Computed values

r2SCAN meta-GGA gives AcGeRuO₆ (space group P-31c, No. 163) a per-atom electron population of the occupied Ac(6d) states of 0.9, an occupied Ac 6d band center relative to the valence band maximum of -3.37 eV, a per-atom electron population of the occupied Ac(5f) states of 0.4, an occupied Ac 5f band center relative to the valence band maximum of -2.74 eV, a per-atom electron population of the occupied Ge(4s) states of 0.6 and an occupied Ge 4s band center relative to the valence band maximum of -7.47 eV.
r2SCAN meta-GGA predicts that SrRh2Zn3 (space group Cmcm) has a per-atom electron population of the occupied Rh(4d) states of 8.9, an EF-referenced center of mass of the occupied Rh 4d partial DOS of -1.98 eV, a per-atom electron population of the occupied Zn(3d) states of 10 and an EF-referenced center of mass of the occupied Zn 3d partial DOS of -7.09 eV.
r²SCAN+U gives FeGeMoO₆ (space group P4₂nm, No. 102) a per-atom electron population of the occupied Fe(3d) states of 5.6, an occupied Fe 3d band center relative to the valence band maximum of -5.90 eV, a per-atom electron population of the occupied Ge(4s) states of 0.6, an occupied Ge 4s band center relative to the valence band maximum of -8.09 eV, a per-atom electron population of the occupied Ge(4p) states of 0.9 and an occupied Ge 4p band center relative to the valence band maximum of -5.31 eV.
r²SCAN+rVV10 gives AuSnTe (space group Pca2₁, No. 29) a per-atom electron population of the occupied Au(5d) states of 9.5, an EF-referenced center of mass of the occupied Au 5d partial DOS of -5.23 eV, a per-atom electron population of the occupied Sn(5s) states of 1.7, an EF-referenced center of mass of the occupied Sn 5s partial DOS of -7.11 eV, a per-atom electron population of the occupied Sn(5p) states of 2.4 and an EF-referenced center of mass of the occupied Sn 5p partial DOS of -3.59 eV.
r2SCAN meta-GGA gives SrCa₂Au₄ (space group Immm, No. 71) a per-atom electron population of the occupied Au(5d) states of 9.8 and an EF-referenced center of mass of the occupied Au 5d partial DOS of -4.62 eV.
r2SCAN meta-GGA gives YSc₂CBi (space group P4/mmm, No. 123) a per-atom electron population of the occupied Y(4d) states of 2.2, a per-atom electron population of the occupied Sc(3d) states of 1.8, an EF-referenced center of mass of the occupied Sc 3d partial DOS of -2.29 eV, a per-atom electron population of the occupied C(2p) states of 3.5, an EF-referenced center of mass of the occupied C 2p partial DOS of -2.95 eV and a per-atom electron population of the occupied Bi(6s) states of 1.6.
r²SCAN+rVV10 gives Tl3InO3 (space group P21/m) a per-atom electron population of the occupied In(5p) states of 0.8, an occupied In 5p band center relative to the valence band maximum of -3.53 eV, a per-atom electron population of the occupied O(2p) states of 4.9 and an occupied O 2p band center relative to the valence band maximum of -2.42 eV.
r2SCAN meta-GGA gives LaRh6Si3Sb (space group P-6m2) a per-atom electron population of the occupied Si(3p) states of 2.6, an EF-referenced center of mass of the occupied Si 3p partial DOS of -4.13 eV, a per-atom electron population of the occupied Sb(5s) states of 1.4, an EF-referenced center of mass of the occupied Sb 5s partial DOS of -11.12 eV, a per-atom electron population of the occupied Sb(5p) states of 3.1 and an EF-referenced center of mass of the occupied Sb 5p partial DOS of -5.27 eV.
r2SCAN meta-GGA predicts that La₆Co₂Sb (space group Immm, No. 71) has a per-atom electron population of the occupied Sb(5s) states of 1.5, an EF-referenced center of mass of the occupied Sb 5s partial DOS of -9.36 eV, a per-atom electron population of the occupied Sb(5p) states of 3.7 and an EF-referenced center of mass of the occupied Sb 5p partial DOS of -2.70 eV.
r2SCAN meta-GGA predicts that TiMoAs2 (space group P-3m1) has a per-atom electron population of the occupied Ti(3d) states of 3.1, an EF-referenced center of mass of the occupied Ti 3d partial DOS of -2.00 eV, a per-atom electron population of the occupied Mo(4d) states of 5.4, an EF-referenced center of mass of the occupied Mo 4d partial DOS of -2.77 eV, a per-atom electron population of the occupied As(4s) states of 1.5 and an EF-referenced center of mass of the occupied As 4s partial DOS of -11.75 eV.
r2SCAN meta-GGA predicts that MgHf4InC2 (space group P-6m2) has a per-atom electron population of the occupied C(2p) states of 3.3 and an EF-referenced center of mass of the occupied C 2p partial DOS of -3.56 eV.
r2SCAN meta-GGA gives Sc₄MgCu (space group P4/mmm, No. 123) a per-atom electron population of the occupied Sc(3d) states of 1.9, an EF-referenced center of mass of the occupied Sc 3d partial DOS of -1.05 eV, a per-atom electron population of the occupied Cu(3d) states of 9.7 and an EF-referenced center of mass of the occupied Cu 3d partial DOS of -3.32 eV.
r²SCAN+U gives Sr₂MnSn₂O₈ (space group C2/m, No. 12) a per-atom electron population of the occupied O(2p) states of 5.1 and an occupied O 2p band center relative to the valence band maximum of -1.87 eV.
r²SCAN+rVV10 predicts that Sr(ClO₂)₂ (space group Ccce, No. 68) has a per-atom electron population of the occupied Cl(3p) states of 3.5, an occupied Cl 3p band center relative to the valence band maximum of -5.76 eV, a per-atom electron population of the occupied O(2p) states of 4.7 and an occupied O 2p band center relative to the valence band maximum of -3.80 eV.
r2SCAN meta-GGA predicts that Mg2FeNi5B2 (space group P4/mbm) has a per-atom electron population of the occupied Fe(3d) states of 6.6, an EF-referenced center of mass of the occupied Fe 3d partial DOS of -3.22 eV, a per-atom electron population of the occupied Ni(3d) states of 8.9, an EF-referenced center of mass of the occupied Ni 3d partial DOS of -2.46 eV, a per-atom electron population of the occupied B(2p) states of 3.0 and an EF-referenced center of mass of the occupied B 2p partial DOS of -4.57 eV.
r2SCAN meta-GGA gives Pd₇SnGe₂ (space group I4/mmm, No. 139) a per-atom electron population of the occupied Ge(4s) states of 1.4, an EF-referenced center of mass of the occupied Ge 4s partial DOS of -9.61 eV, a per-atom electron population of the occupied Ge(4p) states of 2.7 and an EF-referenced center of mass of the occupied Ge 4p partial DOS of -4.31 eV.
r2SCAN meta-GGA gives AmTa₂O₇ (space group C2/m, No. 12) a per-atom electron population of the occupied O(2p) states of 4.8 and an occupied O 2p band center relative to the valence band maximum of -3.08 eV.
r2SCAN meta-GGA predicts that BaLa₂PtO₅ (space group P4/mbm, No. 127) has a per-atom electron population of the occupied Pt(5d) states of 8.3, an occupied Pt 5d band center relative to the valence band maximum of -2.56 eV, a per-atom electron population of the occupied O(2p) states of 4.9 and an occupied O 2p band center relative to the valence band maximum of -2.97 eV.
r2SCAN meta-GGA gives Mg₆GaSn (space group Amm2, No. 38) a per-atom electron population of the occupied Sn(5p) states of 3.8 and an EF-referenced center of mass of the occupied Sn 5p partial DOS of -3.04 eV.
r2SCAN meta-GGA gives ordered Hf₀.₅Ti₀.₅Ni (space group R-3m, No. 166) a per-atom electron population of the occupied Hf(5d) states of 3.2, an EF-referenced center of mass of the occupied Hf 5d partial DOS of -2.52 eV, a per-atom electron population of the occupied Ti(3d) states of 2.9, an EF-referenced center of mass of the occupied Ti 3d partial DOS of -2.22 eV, a per-atom electron population of the occupied Ni(3d) states of 8.8 and an EF-referenced center of mass of the occupied Ni 3d partial DOS of -2.51 eV.
r2SCAN meta-GGA gives Zr₃Pd₁₂Ag (space group P4/mmm, No. 123) a per-atom electron population of the occupied Zr(4d) states of 2.8, an EF-referenced center of mass of the occupied Zr 4d partial DOS of -3.16 eV, a per-atom electron population of the occupied Pd(4d) states of 9.3, an EF-referenced center of mass of the occupied Pd 4d partial DOS of -2.92 eV, a per-atom electron population of the occupied Ag(4d) states of 9.8 and an EF-referenced center of mass of the occupied Ag 4d partial DOS of -4.09 eV.
r2SCAN meta-GGA predicts that AuCu3-type NpGa₃ has a per-atom electron population of the occupied Np(6d) states of 3.1, an EF-referenced center of mass of the occupied Np 6d partial DOS of -2.91 eV, a per-atom electron population of the occupied Np(5f) states of 4.0, an EF-referenced center of mass of the occupied Np 5f partial DOS of -1.17 eV, a per-atom electron population of the occupied Ga(4s) states of 1.0 and an EF-referenced center of mass of the occupied Ga 4s partial DOS of -5.92 eV.
r2SCAN meta-GGA predicts that Nb₂OsB₂ (space group P4/mnc, No. 128) has a per-atom electron population of the occupied Nb(4d) states of 4.1, an EF-referenced center of mass of the occupied Nb 4d partial DOS of -3.67 eV, a per-atom electron population of the occupied Os(5d) states of 6.8, an EF-referenced center of mass of the occupied Os 5d partial DOS of -3.69 eV, a per-atom electron population of the occupied B(2p) states of 2.5 and an EF-referenced center of mass of the occupied B 2p partial DOS of -4.31 eV.
r2SCAN meta-GGA predicts that Na₃TcN₃ (space group P2₁/c, No. 14) has a per-atom electron population of the occupied Tc(4d) states of 4.8, an occupied Tc 4d band center relative to the valence band maximum of -4.46 eV, a per-atom electron population of the occupied N(2p) states of 4.2 and an occupied N 2p band center relative to the valence band maximum of -2.90 eV.
r²SCAN+rVV10 predicts that K₃Lu₂As₃ (space group P2₁/m, No. 11) has a per-atom electron population of the occupied K(3p) states of 6.0, an occupied K 3p band center relative to the valence band maximum of -14.49 eV, a per-atom electron population of the occupied Lu(5d) states of 2.0, a per-atom electron population of the occupied Lu(4f) states of 14, an occupied Lu 4f band center relative to the valence band maximum of -4.63 eV and a per-atom electron population of the occupied As(4s) states of 1.6.
r²SCAN+U+rVV10 predicts that Cs₂CrBr₂Cl₂ (space group Cmce, No. 64) has a per-atom electron population of the occupied Cs(5p) states of 6.0, an occupied Cs 5p band center relative to the valence band maximum of -7.95 eV, a per-atom electron population of the occupied Cr(3d) states of 4.6, an occupied Cr 3d band center relative to the valence band maximum of -1.77 eV, a per-atom electron population of the occupied Br(4p) states of 5.7 and an occupied Br 4p band center relative to the valence band maximum of -2.59 eV.
r²SCAN+rVV10 predicts that Ag₅AsSe₄Cl₂ (space group Amm2, No. 38) has a per-atom electron population of the occupied Ag(4d) states of 9.9, an occupied Ag 4d band center relative to the valence band maximum of -3.07 eV, a per-atom electron population of the occupied As(4s) states of 1.5, an occupied As 4s band center relative to the valence band maximum of -12.43 eV, a per-atom electron population of the occupied As(4p) states of 2.9 and a per-atom electron population of the occupied Se(4p) states of 4.6.
r²SCAN+U+rVV10 predicts that KAg2MoBr8 (space group P-1) has a per-atom electron population of the occupied K(3p) states of 6.0, an EF-referenced center of mass of the occupied K 3p partial DOS of -12.63 eV, a per-atom electron population of the occupied Ag(4d) states of 9.8, an EF-referenced center of mass of the occupied Ag 4d partial DOS of -2.97 eV, a per-atom electron population of the occupied Mo(4d) states of 4.6 and an EF-referenced center of mass of the occupied Mo 4d partial DOS of -2.83 eV.
r2SCAN meta-GGA gives V12Au3Ge (space group Pmmm) a per-atom electron population of the occupied V(3d) states of 4.0, an EF-referenced center of mass of the occupied V 3d partial DOS of -1.52 eV, a per-atom electron population of the occupied Au(5d) states of 9.4, an EF-referenced center of mass of the occupied Au 5d partial DOS of -5.96 eV, a per-atom electron population of the occupied Ge(4s) states of 1.4 and an EF-referenced center of mass of the occupied Ge 4s partial DOS of -9.68 eV.
r2SCAN meta-GGA predicts that La₂ScAg₃Sn₄ (space group P-4m2, No. 115) has a per-atom electron population of the occupied Ag(4d) states of 9.8, an EF-referenced center of mass of the occupied Ag 4d partial DOS of -5.46 eV, a per-atom electron population of the occupied Sn(5s) states of 1.5, an EF-referenced center of mass of the occupied Sn 5s partial DOS of -7.62 eV, a per-atom electron population of the occupied Sn(5p) states of 3.1 and an EF-referenced center of mass of the occupied Sn 5p partial DOS of -2.66 eV.
r2SCAN meta-GGA gives Mn₂Pd₃Ge (space group C2/m, No. 12) a per-atom electron population of the occupied Ge(4p) states of 3.1 and an EF-referenced center of mass of the occupied Ge 4p partial DOS of -4.04 eV.
r²SCAN+U gives Sr2MnTeO6 (space group I4/m) a per-atom electron population of the occupied O(2p) states of 5.2 and an occupied O 2p band center relative to the valence band maximum of -3.64 eV.